Computed values

Ti3Al5 (No. 47); DFT (r2SCAN); formation energy: -0.45 eV per atom
CaPd2As (No. 62); DFT (r2SCAN); formation energy: -0.87 eV per atom
wadeite-type Rb2HfSi3O9; r2SCAN+rVV10; formation energy: -3.13 eV per atom
CePt2Au3 (No. 191); DFT (r2SCAN); formation energy: -0.58 eV per atom
δ-WN (P-6m2); DFT (r2SCAN); formation energy: -0.15 eV per atom; vs observed: formation enthalpy = -24.5 kJ/mol (δ, WC-type, 298 K)
Ra3V4O13 (C2/c); DFT (r2SCAN); formation energy: -2.92 eV per atom
SrAl2As2O7 (No. 155); DFT (r2SCAN); formation energy: -2.53 eV per atom
Cd2Ta2O7 (cadmium pyrotantalate) (No. 227); DFT (r2SCAN); formation energy: -2.51 eV per atom
CuMg9O10 (No. 12); r2SCAN+U+rVV10; formation energy: -2.81 eV per atom
Hf3Ge2 (P4/mbm); DFT (r2SCAN); formation energy: -0.76 eV per atom
Rb3SiO3(NH2) (No. 2); DFT (r2SCAN); formation energy: -1.67 eV per atom
Ba2CdTe3 (No. 62); DFT (r2SCAN); formation energy: -1.59 eV per atom
GaSnS3 (No. 162); r2SCAN+rVV10; formation energy: -0.40 eV per atom
Ba3SrSb2O9 (No. 2), spin-unpolarized; DFT (r2SCAN); formation energy: -2.48 eV per atom
Lu12CoTa3O28 (No. 5); PBE0; formation energy: -3.30 eV per atom
Zr4Rh7Ge6 (No. 229); DFT (r2SCAN); formation energy: -0.92 eV per atom